{"formula": "trigonal Ir1 O6 Po1 Rb1", "sg": "P312, No. 149", "xc": "r2SCAN", "highest spin moment in any atom-centred sphere [μ_B]": 0.86}
{"formula": "tetragonal Co1 Cr3 Pd12", "sg": "P4/mmm, No. 123", "xc": "r2SCAN", "highest spin moment in any atom-centred sphere [μ_B]": 3.44}
{"formula": "monoclinic Cs1 Np1 Rh1 S3", "sg": "P2_1/m, No. 11", "xc": "r²SCAN+rVV10", "highest spin moment in any atom-centred sphere [μ_B]": 3.16}
{"formula": "trigonal Ag2 Al1 Fe1 O4", "sg": "P-3m1, No. 164", "xc": "r²SCAN+U", "highest spin moment in any atom-centred sphere [μ_B]": 3.97}
{"formula": "orthorhombic Co3 Ni1 O8", "sg": "Cmc2_1, No. 36", "xc": "r²SCAN+U", "highest spin moment in any atom-centred sphere [μ_B]": 0.98, "altermagnetic stabilisation energy, min E_other − min EAM [meV per magnetic atom]": -2.9}
{"formula": "monoclinic (NH4)2Cu(PO3F)2·2H2O", "sg": "C2/m, No. 12", "xc": "r²SCAN+U+rVV10", "highest spin moment in any atom-centred sphere [μ_B]": 0.79}
{"formula": "orthorhombic Ce1 Fr1 Se3 Zn1", "sg": "Cmcm, No. 63", "xc": "r²SCAN+rVV10", "highest spin moment in any atom-centred sphere [μ_B]": 1.01, "altermagnetic stabilisation energy, min E_other − min EAM [meV per magnetic atom]": -0.7}
{"formula": "monoclinic Cr1 Na1 Se4 Sn1", "sg": "Pm, No. 6", "xc": "r²SCAN+rVV10", "highest spin moment in any atom-centred sphere [μ_B]": 2.91}
{"formula": "La2Mn2GeSi", "sg": "P4mm", "xc": "r2SCAN", "highest spin moment in any atom-centred sphere [μ_B]": 3.81, "altermagnetic stabilisation energy, min E_other − min EAM [meV per magnetic atom]": -5.5}
{"formula": "GdSF", "sg": "P4/nmm", "xc": "r2SCAN", "highest spin moment in any atom-centred sphere [μ_B]": 6.92}
{"formula": "cubic Pt3 Sb4 U3", "sg": "I-43d, No. 220", "xc": "r2SCAN", "highest spin moment in any atom-centred sphere [μ_B]": 2.14, "mean spin-splitting energy over the uppermost 1 eV of the occupied bands [eV]": 0.019, "average spin splitting within 1 eV above the conduction band minimum [eV]": 0.015, "altermagnetic stabilisation energy, min E_other − min EAM [meV per magnetic atom]": 0.2}
{"formula": "trigonal Am1 Cr1 O6 Te1", "sg": "P-31c, No. 163", "xc": "r²SCAN+U", "highest spin moment in any atom-centred sphere [μ_B]": 5.49, "altermagnetic stabilisation energy, min E_other − min EAM [meV per magnetic atom]": -85}